Calculated properties

Calculations on Sn3Si6C (Imm2) with PET-OMAD-S (machine-learned potential) yield a lowest Γ-point phonon frequency excluding acoustic modes (imaginary reported as negative) of 49.46 cm^-1.

Calculations on TiIrCoCu (Pmmm) with MACE-MPA-0 (machine-learned potential) yield a lowest Γ-point phonon frequency excluding acoustic modes (imaginary reported as negative) of 131.0 cm^-1.

Calculations on NiRhMo2 (Pmmn) with DFT-PBEsol yield a lowest Γ-point phonon frequency excluding acoustic modes (imaginary reported as negative) of 118.5 cm^-1.

Calculations on MgPd2Ag (P4/mmm) with optB88-vdW yield a lowest Γ-point phonon frequency excluding acoustic modes (imaginary reported as negative) of 92.33 cm^-1.

Calculations on FeGe2SeTe2 (Immm) with PET-OMat-S (machine-learned potential) (remark: not the ground state) yield a lowest Γ-point phonon frequency excluding acoustic modes (imaginary reported as negative) of -117.0 cm^-1.

Calculations on Fe2YLaCGe2 (Cm) with PET-OMat-S (machine-learned potential) yield a lowest Γ-point phonon frequency excluding acoustic modes (imaginary reported as negative) of 100.5 cm^-1.

Calculations on GdSc2ZnN (P4/mmm) with PBEsol+U+D3(BJ) yield a lowest Γ-point phonon frequency excluding acoustic modes (imaginary reported as negative) of 97.65 cm^-1.

Calculations on Ga3Ag2Ba (P6/mmm) with DFT-HSE06 yield a lowest Γ-point phonon frequency excluding acoustic modes (imaginary reported as negative) of 59.42 cm^-1.